{"compound": "a shorted capacitor of tetragonal (P4mm) BaTiO3 (001) between Pt(001) electrodes", "system": "25 cation planes thick, ending in TiO2, fcc Pt strained to fit the film, abrupt single-domain model, planes counted from the interface that the polarization points away from", "method": "r2SCAN+rVV10", "remark": "not checked against measurements", "out-of-plane polar cation-anion offset in cation plane 25 [Å]": 0.14}
{"compound": "shorted SrRuO3(001)/PbTiO3(001)/SrRuO3(001) MFM stack (tetragonal P4mm ferroelectric, RuO2 electrode termination)", "system": "25 cation planes thick, ending in PbO, cubic perovskite SrRuO3 strained to fit the film, abrupt single-domain model, planes counted from the interface that the polarization points away from", "method": "r2SCAN+rVV10", "remark": "not checked against measurements", "out-of-plane polar cation-anion offset in cation plane 25 [Å]": 0.36}